Simulation summary

Sr6CaZr(BO3)6 in R-3 was studied in DFT-r2SCAN, where its incompressibility equals 66 GPa.

Within r²SCAN+U, orthorhombic YFeO3 is found to have an incompressibility of 194 GPa.

CaTmIn6 in P4/mmm was studied in DFT-r2SCAN, where its incompressibility equals 51 GPa.

Sr3(BO3)2 in R-3c was studied in r²SCAN+rVV10, where its incompressibility equals 86 GPa.

YGa in Cmcm was studied in DFT-PBEsol, where its incompressibility equals 73 GPa.

AgZn2AlTe4 in I-4 was studied in r²SCAN+rVV10, where its incompressibility equals 51 GPa.

CaPb3Te4 in R-3m was studied in DFT-r2SCAN, where its incompressibility equals 42 GPa.

Within DFT-r2SCAN, Hf3GeC2 in P6_3/mmc is found to have an incompressibility of 185 GPa.

Ag2CdSnTe2Se2 in C2 was studied in r²SCAN+rVV10, where its incompressibility equals 46 GPa.

Within DFT-r2SCAN, Sc2Ni2Pb in Cmmm is found to have an incompressibility of 93 GPa.

Within DFT-r2SCAN, Zr2Al3 in Fdd2 is found to have an incompressibility of 115 GPa.

CsPr2Ag3Te5 in Cmcm was studied in r²SCAN+rVV10, where its incompressibility equals 36 GPa.

Within r²SCAN+rVV10, MgBeSn2As4 in I-4 is found to have an incompressibility of 62 GPa.

Sc2Ni2Sn in P4/mbm was studied in r²SCAN+rVV10, where its incompressibility equals 115 GPa.

Cd2NiTeO6 in P2_1/c was studied in r²SCAN+U, where its incompressibility equals 166 GPa.

Within DFT-r2SCAN, CaZrNi2Si2 in P-3m1 is found to have an incompressibility of 97 GPa.

Ba4IrO6 in R-3c was studied in r²SCAN+rVV10, where its incompressibility equals 93 GPa.

FeCo6Al5 in P-3m1 was studied in DFT-r2SCAN, where its incompressibility equals 190 GPa.

Within DFT-r2SCAN, Sc3Sb2Se in Immm is found to have an incompressibility of 74 GPa.

Within DFT-r2SCAN, Ba8Sr23RuO32 in Pmmm is found to have an incompressibility of 85 GPa.

Within DFT-r2SCAN, cubic VFeSb is found to have an incompressibility of 66 GPa.

Within r²SCAN+rVV10, Li2BaSnS4 in I-42m is found to have an incompressibility of 42 GPa.

NiAs-type NiTe was studied in DFT-r2SCAN, where its incompressibility equals 53 GPa. When it is measured, the bulk modulus is 103 GPa.

La6WO12 in R-3 was studied in DFT-PBEsol, where its incompressibility equals 133 GPa.

Within r²SCAN+U+rVV10, Li4Mn3Cl10 in Cm is found to have an incompressibility of 32 GPa.

Within DFT-r2SCAN, Ni5Ir3 in Cmmm is found to have an incompressibility of 260 GPa.

Within DFT-r2SCAN, LuRh7 in Fm-3m is found to have an incompressibility of 234 GPa.

Ag2HgGeTeSe3 in P1 was studied in r²SCAN+rVV10, where its incompressibility equals 37 GPa.

Within r²SCAN+rVV10, CuAlTeS in Cc is found to have an incompressibility of 72 GPa.

Within DFT-r2SCAN, CeRu4P12 in Im-3 is found to have an incompressibility of 174 GPa.

Within DFT-r2SCAN, LiSc15C8 in P3m1 is found to have an incompressibility of 73 GPa.

Within DFT-r2SCAN, KSi3As3 in Pbam is found to have an incompressibility of 30 GPa.